Simulation summary

orthorhombic CGdRu₂Si (Cmcm, #63) was studied in PBE, where its maximum atomic magnetic moment μ_max equals 6.90 Bohr magnetons, its saturation magnetization equals 0.00 T, its unsigned degree of spin polarisation at E_F equals 0.0 % and its min(E_non-FM) − E_FM equals -3 meV per magnetic atom. Within r²SCAN, orthorhombic Au₃H₄P₃ (I2₁2₁2₁, #24) is found to have a mass density of 6.25 g cm⁻³ and an E_coh of 3.06 eV/atom. Within r²SCAN, hexagonal strontium protactinium oxide (SrPa₂O₆) (P6₃/mcm, #193) is found to have a volume per atom of 17.7 A^3/atom. monoclinic potassium iron oxide (K₃FeO₃) (C2/m, #12) was studied in PBE, where its net spin moment equals 0.00 μB per atom. triclinic C₃₆ClF₁₇Pb₉ (P1, #1) was studied in r2SCAN+rVV10, where its ΔH_f equals -1.07 eV/atom. cubic LuPt intermetallic (Pm3̄m, #221) was studied in r²SCAN, where its shear modulus G equals 46 GPa and its Young's modulus of elasticity equals 125 GPa. Within r2SCAN+U, MnPt3O4 (Cmmm) is found to have a mass density of 11.18 g cm⁻³ and an energy relative to the most stable decomposition products of 130 meV/atom. orthorhombic As₃GeRbSi₂ (Cmc2₁, #36) was studied in r²SCAN, where its ΔH_f equals -0.29 eV/atom. Within r²SCAN, rhombohedral nickel gold silicide (Ni₃AuSi₆) (R3̄m, #166) is found to have an incompressibility of 165 GPa. TlCl (R-3m) was studied in HSE06+D3, where its net spin moment equals 0.00 μB per atom. tetragonal Ge₂Te₂TlZr₂ (I4/mmm, #139) was studied in r²SCAN, where its ΔH_f equals -0.76 eV/atom. Within r2SCAN+rVV10, NiMnO2(OH)2 (P21/c) is found to have a maximum atomic magnetic moment μ_max of 2.48 Bohr magnetons, a saturation magnetization of 0.20 T and a min(E_non-FM) − E_FM of -31 meV per magnetic atom. LiCoGeO4 (P4122) was studied in r2SCAN+U, where its mass density equals 5.16 g cm⁻³ and its energy relative to the most stable decomposition products equals -44 meV/atom. Sr2HfZrO6 (C2/m) was studied in r²SCAN, where its computed electronic band gap equals 4.36 eV. Within DD-r2SCANH with spin-orbit coupling, ZrNbN3 (R-3) is found to have a computed electronic band gap of 2.34 eV. Within r²SCAN, Ni3Al7 (Im-3m) is found to have a volume per atom of 14.3 A^3/atom. monoclinic tin iridium sulfide (SnIr₂S₃) (P2₁, #4) was studied in r2SCAN+rVV10, where its net spin moment equals 0.00 μB per atom. Within r²SCAN, orthorhombic Sr₂Pd₂Sn intermetallic (Fdd2, #43) is found to have a volume per atom of 25.9 A^3/atom. Within r²SCAN, K2VO2(AsO4) (P21) is found to have a mass density of 2.76 g cm⁻³, an energy relative to the most stable decomposition products of 21 meV/atom and an E_coh of 4.72 eV/atom. Within PBE, Y3Ir2Pt2Ga4 (Immm) is found to have a mass density of 10.44 g cm⁻³, an energy relative to the most stable decomposition products of 15 meV/atom, an E_coh of 5.34 eV/atom and a DOS at the Fermi level of 0.52 per eV per atom. Within DD-r2SCANH with spin-orbit coupling, CsAsO3 (Cmc21) is found to have a computed electronic band gap of 7.86 eV. hexagonal rhodium iridium boride (Rh₅Ir₄B) (P6̄m2, #187) was studied in r²SCAN, where its mass density equals 16.25 g cm⁻³, its energy relative to the most stable decomposition products equals 42 meV/atom, its E_coh equals 6.26 eV/atom and its DOS at the Fermi level equals 1.09 per eV per atom. CsFe(CO3)2 (R-3) was studied in r²SCAN, where its μ₀M (noncollinearity allowed) equals 0.00 T and its stabilisation of the most favourable collinear or non-collinear magnetic structure with respect to FM equals 35 meV per magnetic atom. Within r²SCAN, Cu2CrO5 (I41/a) is found to have a ΔH_f of -1.22 eV/atom. rhombohedral GePtS (R3, #146) was studied in r²SCAN, where its mass density equals 9.69 g cm⁻³ and its E_coh equals 4.84 eV/atom. Within r2SCAN+D4, orthorhombic FH₃Si (Pnma, #62) is found to have a net spin moment of 0.00 μB per atom. tetragonal potassium sodium oxide (KNaO) (P4/nmm, #129) was studied in r2SCANh, where its volume per atom equals 16.0 A^3/atom. orthorhombic beryllium chromium sulfide (BeCr₂S₄) (Imma, #74) was studied in r²SCAN, where its mass density equals 3.50 g cm⁻³, its energy relative to the most stable decomposition products equals 47 meV/atom and its E_coh equals 4.28 eV/atom. Within HSE06, monoclinic lithium silver lutetium chloride (Li₂AgLuCl₆) (C2/m, #12) is found to have a computed electronic band gap of 5.09 eV. monoclinic barium zinc ruthenium oxide (Ba₄ZnRuO₈) (C2/m, #12) was studied in r²SCAN, where its net spin moment equals 0.00 μB per atom. Within a learned potential, harmonic, on a structure that the potential relaxed and DFT didn't, TiCl2F2 (C2/m) is found to have a lowest zone-center optical phonon frequency (MLIP, imaginary shown as negative) of 53 1/cm, a ML-potential frequency of the top Gamma-point phonon excluding the LO shift of 546 1/cm, a lowest phonon frequency at cell-doubling wavevectors from a machine-learning potential (negative if imaginary) of 22 1/cm, a MLIP minimum phonon frequency ω_min (negative if imaginary, otherwise 0) of 0 1/cm, a highest phonon frequency from a machine-learned interatomic potential of 629 1/cm and a MLIP-predicted mean phonon wavenumber of 262 1/cm. tetragonal Mg₃Hf₃Os₂In₂ intermetallic (P4/mmm, #123) was studied in r²SCAN, where its net spin moment equals 0.00 μB per atom.